Calculated properties

rutile SnO2 (P42/mnm), In on Sn's site next to N on O's site, charge +3, spin 1/2, about C1 symmetry, nucleus: Sn with 6 O at 2.02 to 2.24 Å, 3.1 Å from the atom with the most spin by r2SCAN on HSE06 geometries (remark: the isotropic part lacks core polarization) → ¹¹⁹Sn isotropic hyperfine parameter -253 MHz, anisotropic part (A∥ − a)/2 of the ¹¹⁹Sn hyperfine interaction -12.5 MHz